Computed values

At the HSE06 hybrid DFT level, ZrTeO5 (C2/c) shows a calculated Eg (direct) of 4.12 eV.
At the r2SCAN meta-GGA level, RuPrSi (P4/nmm) (remark: 4f moments left out) shows a magnetic moment per atom of 0.0 Bohr magnetons per atom.
At the r2SCAN+rVV10 level, BiLiSe2 (R-3m) shows a crystallographic density Dx of 6.50 g/cm^3, a formation energy with respect to competing phases of -23 meV per atom and an E_coh per atom of 3.21 eV atom⁻¹.
According to r2SCAN+rVV10, MnAgF9 (P-3) has a volume of 12 Å³ per atom.
According to r2SCAN+rVV10, TlBi15O8F32 (P1) has a formation energy from the elements of -2.4 eV atom⁻¹.
According to r2SCAN meta-GGA, a neutral titanium monovacancy in RuTiBiO6 (P312) has a change in total supercell magnetisation on introducing a vacancy of 3.88 μ_B.
According to r2SCAN+D4, a (01-11)-oriented ZnP2O6N2H6 surface (P-3) has an ionization potential of 7.2 eV.
At the r2SCAN+D4 level, Ta24AlLi6Se49 (Cm) (remark: the magnetic order is undecided) shows a max. atomic moment of 0.22 μ_B, a saturation magnetisation μ_0M_s of 0.01 T, an absolute DOS spin polarization at EF of 28 % and a lowest energy among non-FM spin configurations, referenced to FM of 0.0 meV per magnetic atom.
According to DD-r2SCANH with spin-orbit coupling, HgAg2GeS4 (Pc) has a calculated Eg of 1.7 eV.
At the r2SCAN+rVV10 level, the (320) surface of InAlSb2 (Pna21) shows an E_surf of 0.6 J m-2.
At the r2SCAN+rVV10 level, a (1 1 0)-oriented Sc2YBa3Li3O9 surface (C2221) shows a VBM depth below vacuum (semi-local functional) of 4.00 eV and a semilocal electron affinity χ = E_vac − EC of 0.57 eV.
According to r2SCAN meta-GGA, a (1 0 1)-oriented Ta5B6 surface (Cmmm) has an E_surf of 3.1 J m-2.